First-principles data

formula, space group, system, theory, remark, electron effective mass [m_0], measured
Au2GeS3, Cc, -, GGA-PBEsol, doubtful: the gap is so narrow that the bands may be inverted, 0.18, -
Ge5Si, Imm2, +0.75% biaxial strain in the (001) plane, LDA, doubtful, 0.25, -
MgWO4, I41/amd, -, TPSS, -, 1.65, -
LaScB2S6, R-3, -, revTPSS, -, 1.04, -
W3MoSe8, Pmm2, -, GGA-PBE, doubtful, 0.72, -
ZrTi3O8, P2, +1.6% uniaxial strain parallel to [001], r²SCAN, doubtful, 3.90, -
AuLiI2, R3m, -, GGA-PBEsol, -, 0.09, -
Ge5SiN8, F-43m, +4.5% uniaxial strain parallel to [111], GLLB-SC, -, 0.27, -
Cu3TeS3Cl, R3m, under biaxial strain of +0.5% in the (11-20) plane, GGA-PBE, -, 0.39, -
KTaO3, Pm-3m, -4.5% uniaxial strain along [111], GGA-PBE, doubtful: the result may have an error that comes from the set-up or the analysis, 0.40, "unstrained KTaO3 (perovskite, Pm-3m): electron mass 0.8 m_e (density-of-states, Seebeck coefficient)"
Sc5AlN6, R32, -, WC, -, 0.44, -
Sc2Si3N4O3, P-421m, -, AM05, -, 1.12, -
Ge3Si3N8, Pm, -, LDA, -, 0.39, -
Ba2ZrPbO6, I4/m, -, rev-vdW-DF2, -, 0.36, -
Ba3ZrTi2O9, P4mm, at 20 GPa, r²SCAN, -, 0.65, -
SnSiO4, Fmmm, on the lattice of GeSiO4, GGA-PBE, -, 0.75, -